{"formula": "Li3Zn", "sg": "Fm-3m", "xc": "r2SCAN+rVV10", "average volume per atom [Å3/atom]": 16.2}
{"formula": "MgCdZn2Te4", "sg": "I-4", "case": "temperature: 900, bands: hse06, carriers: holes, doping: 19", "xc": "perturbation theory (r2SCAN)", "high-frequency dielectric constant used as input to AMSET": 6.9}